Calculated properties

- CaFeO2 (R-3m, rhombohedral), (10-14) surface: RPBE non-dissociative CO2 adsorption energy with the RPBE functional -0.39 eV
- TaMnSi (Pnma, orthorhombic), (013) surface: r²SCAN electron work function 4.38 eV
- GdBi11S6O30 (P1, triclinic): a learned potential, on a structure that the potential relaxed and DFT didn't equilibrium volume V_0 from ML force field relaxation only (no DFT relaxation) 13.88 Å3/atom, formation energy from a machine-learning potential on its own relaxed structure without DFT relaxation -1.447 eV atom⁻¹, ΔE_MLIP vs. competing phases (MLIP-relaxed, not DFT-relaxed) 84 meV atom⁻¹
- Nb2OsB2 (P4/mnc): r²SCAN bulk elastic modulus 300 GPa
- Ba2CaB2N4 (R-3m, rhombohedral), (10-10) surface: r²SCAN (remark: may be polar) γ_surf 1.00 J m-2
- SrZr2N3 (C2/m): a learned potential, on a structure that the potential relaxed and DFT didn't equilibrium volume V_0 from ML force field relaxation only (no DFT relaxation) 13.40 Å3/atom, formation energy from a machine-learning potential on its own relaxed structure without DFT relaxation -1.552 eV atom⁻¹, ΔE_MLIP vs. competing phases (MLIP-relaxed, not DFT-relaxed) 85 meV atom⁻¹
- AgMgSeI (Pca2_1, orthorhombic): r2SCAN+rVV10 volume per atom 29.9 Å3/atom
- Ti2MoSi2 (P4/mbm): r²SCAN theoretical density 5.58 g/cm3, E_hull (compound itself excluded from the hull) -24 meV atom⁻¹, energy of cohesion 5.62 eV atom⁻¹, DOS at the Fermi level 0.33 per eV per atom
- CsY12Bi9Te6 (P-31m, trigonal): r2SCAN+rVV10 net magnetic moment μ 0.00 μB/atom
- TiW2B4 (Immm, orthorhombic), face: (0 1 1), rich: B: r²SCAN surface formation energy of the most stable termination of the (011) facet at the upper limit of the boron chemical potential 3.10 J m-2, WF of the (011) termination with the lowest surface energy at the B-rich chemical potential limit 5.59 eV
- Ba2Pt2CdZn (P-4m2), (001) surface: r²SCAN electron work function 1.86 eV
- Pb2Sb3O9Br (P-3), start: r²SCAN: G0W0 from r2SCAN min. E_g^dir (G0W0, r2SCAN start) 4.02 eV, difference between the direct and fundamental band gaps (G0W0 from r2SCAN) 0.23 eV
- Hf8In4N5 (P-6m2), (0001) surface: r²SCAN (remark: on (0001), next to In) r²SCAN barrier height ΔE‡ for dissociating adsorbed H2O 0.88 eV, E_a(H2O(g) dissociative adsorption, r2SCAN) 0.56 eV, energy of dissociatively adsorbed H2O with adjacent fragments, using the r²SCAN functional -0.22 eV, r2SCAN TS energy for H2O dissociation relative to the gas-phase molecule and clean surface 0.56 eV
- Sr3Ag2S4 (R-3m, rhombohedral): r2SCAN+rVV10 calculated band gap 2.03 eV
- Nd3BeAlS7 (P63): DD-r2SCANH (remark: 4f levels left out) difference between the lowest direct and fundamental band gaps (E_dir − E_g) in DD-r2SCANH 0.21 eV
- ordered In1.5Ga0.5O3 (Cm, monoclinic): r²SCAN bulk elastic modulus 134 GPa